Calculated properties

When the (110) facet of S₂TeTl₂ [Cmc2₁] (11.9 Å film) is calculated with DFT (PBEsol), the computed band gap is 0.71 eV.

We ran WC on a neutral Pt vacancy (site 1 of 3) in Pt5Cu3 [R-3m] (32-atom cell) and found that its density of states within about 0.4 eV of the Fermi level is 0.809 states/eV per atom.

We ran HSE06+D3(BJ) on V_S (q = 0) in ordered InSe₀.₇₅S₀.₂₅ [Pm] (32-atom cell, from the pure elements) (remark: doubtful: it includes the strain energy of another functional's geometry) and found that its formation energy is 3.03 eV.

We ran DFT (PBEsol) on Y₂Pt intermetallic [Pnma] and found that its density of states within about 0.4 eV of the Fermi level is 0.927 states/eV per atom.